With HSE, we obtain for Si on Y's site next to a vacancy of Y in cubic Y2O3 (Ia-3) (charge -1, spin 1/2, on the Y site with 6 O at a mean 2.28 Å and the Y site with 6 O at a mean 2.28 Å, about C1 symmetry, nucleus: Y with 6 O at 2.24 to 2.35 Å, 5.32 Å from the atom with the most spin) (remark: this charge is never the stable one; the isotropic part lacks core polarization) an isotropic ⁸⁹Y hyperfine coupling a of -0.64 MHz and an axial ⁸⁹Y hyperfine coupling b (A∥ = a + 2b) of -0.18 MHz.